HSE06 run on zincblende cadmium telluride, Cd-site Co, most stable geometry for each charge state (remark: not checked against measurements) finished: triply degenerate eigenvalue of the elastic dipole tensor (q = 0, > 0 for dilatation of the crystal) = -3.9 eV
r2SCAN run on zincblende zinc(II) selenide, Zn-site Mn, most stable geometry for each charge state (remark: not checked against measurements) finished: triply degenerate eigenvalue of the elastic dipole tensor (q = 0, > 0 for dilatation of the crystal) = 2.0 eV